## GeSiC in Imm2, -1.5% uniaxial strain along [100]
r²SCAN results
cell parameter a: 3.341 angstrom
cell parameter along the b axis: 3.428 angstrom
unit-cell parameter c: 14.77 angstrom
crystallographic density Dx: 4.426 g/cm3
⟨dNN⟩: 2.037 angstrom
shortest C–neighbor distance in the first coordination shell: 1.960 angstrom